Q: What does HSE06 ΔSCF on r²SCAN+rVV10 geometries give for a surface Zr atom (bonded to 6 O, and to Cl of the adsorbate; 1.4 Å below the adsorbate-free surface's top heavy atom) beside intact adsorbed SiH2Cl2 on clean monoclinic ZrO<sub>2</sub>(-111) surface (coverage 0.75 per nm²) (remark: its lab check passed, but had no case like this; its calibration, in a metal, may not carry over; at best metastable, as a reacted form is lower; less sure for a transition metal in a compound)?
A: The BE(Zr 3d5/2) relative to E<sub>vac</sub> of the surface prior to adsorption (single-line experimental calibration) is 186.88 eV.